Computed values

With DFT-LDA, we obtain for an As_S center (site 2 of 2) in ZnIn₂S₂Se₂ in P1 (1/10 substitution) (remark: doubtful: it includes the strain energy of another functional's geometry) a substitution energy of 2.2 eV.

Calculations on a Cr_Si center in Mg₂SiO₄ in P3̄m1 (1/6 substitution) with r2SCAN meta-GGA (remark: doubtful) yield a largest spin moment on one atom of 1.608 μB.

With HSE06 hybrid DFT, we obtain for an Ag_Sn center in SnZrCl₆ in R3̄ (1/4 substitution) a calculated widest gap near the Fermi level of 2.716 eV and a calculated gap between filled and empty levels of 0.000 eV.

With DFT (PBEsol), we obtain for ScMnAl in Imma a density of states within about 0.4 eV of the Fermi level of 1.056 states/eV per atom.

Calculations on the (11-20) surface of Ca2SnTe3 in P-3m1 (11.1 Å film) with HISS yield an ionization energy of 4.5 eV.

With r2SCAN meta-GGA, we obtain for a thin (110)-oriented layer of Ti₂VSn (thickness t ≈ 12 Å (ordered-cell indices), Pb substitution at the outermost Sn sites) (remark: doubtful: the cells may be in different spin or electronic states, so their differences needn't come from the stated change) a work function of 4.2 eV.

Calculations on Pd₇Ni₅ in C2/m with MACE-MPA-0 (machine-learned potential) yield a volume of 14 Å³/atom.

Calculations on the (101) surface of ScTi2Fe3 in P4/mmm (11.2 Å film) with optPBE-vdW yield a density of states within about 0.2 eV of the Fermi level of 0.746 states/eV per atom, a spin polarisation near the Fermi level of -27.40 % and a largest spin moment on one atom of 2.481 μB.

With PET-OMat-S (machine-learned potential), we obtain for In₄AlP₄Sb in Imm2 a formation energy of -0.2 eV/atom.

With HSE06 hybrid DFT, we obtain for an Au_Br× center (site 2 of 2) in Cs₄AuBr₃ in Cmmm (32-atom simulation cell) a calculated widest gap near the Fermi level of 3.772 eV and a calculated gap between filled and empty levels of 3.772 eV.

Calculations on a V_N× center (site 7 of 7) in Ga₄Al₄N₇P in Cm (32-atom simulation cell) with r2SCAN meta-GGA yield a net spin moment of the cell of 1 μB and a largest spin moment on one atom of 0.068 μB.

With AM05, we obtain for an In_Cu center in Sr₂CuSi₂O₇ in P4̄2₁m (1/4 substitution) (remark: doubtful: it includes the strain energy of another functional's geometry) a substitution energy of -2.7 eV.

Calculations on Ta₂MnFe in P4/mmm with MGGAC yield a density of states within about 0.2 eV of the Fermi level of 0.566 states/eV per atom, a mean Fermi velocity of 3.864 10⁵ m/s, a spin polarisation near the Fermi level of 59.50 % and a largest spin moment on one atom of 1.475 μB.

Calculations on a V_Pd× center in PdTe₂ in Pnma (24-atom simulation cell) with HSE06 hybrid DFT yield a density of states within about 0.4 eV of the Fermi level of 0.377 states/eV per atom.

With r2SCAN meta-GGA, we obtain for Cu₄In₄Se₇S in Imm2 an onset of strong absorption (10 per μm) of 1.559 eV, a reflectance at 589 nm of 27.23 %, a refractive index at 589 nm of 2.888, an extinction coefficient at 589 nm of 0.870, a refractive index at 193 nm of 1.854 and an extinction coefficient at 193 nm of 1.701.

With r²SCAN+rVV10, we obtain for a Re_Sb center (site 2 of 3) in SbTe in P3̄m1 (1/18 substitution) a lattice constant a of 4.281 Å, a lattice constant c of 23.97 Å, a mean distance from the doped site to its 6 nearest neighbours of 2.706 Å and a change in volume per atom of -2.231 %.